NaBiF4 (space group R-3m), Zn substituting for Bi, 1 in 4 by DFT (r2SCAN) => net spin magnetization integrated over the cell 1 μ_B, maximum local spin moment 0.069 μ_B